Formula  System  Functional  Remark  Log10 of the uptake rate on Mo(110) over that on Si3N4 (150 °C)  Log10 of the uptake rate on Mo(110) over that on Si3N4 (250 °C)  Log10 of the uptake rate on Mo(110) over that on Si3N4 (350 °C)
pristine Mo(110) compared with an amorphous Si3N4 surface carrying 4.3 NH2 and 4.3 NH groups per nm²  initial uptake of bis(ethylbenzene)molybdenum after the inhibitor bis(dimethylamino)dimethylsilane (100 Pa; a layer with a one-molecule gap in each cell wherever it stays), precursor at 10 Pa  transition-state theory on r²SCAN+rVV10 (no better than guessing on published processes)  this method missed its lab check on sticking probabilities; first steps on ideal surfaces, not a film's selectivity; one patch of a glass that a learned potential made; the slab has a lower form; this approach missed its lab check on selectivity; uptake on Mo(110) may be too high; uptake on Si3N4 is rough  18.2  16.1  14.6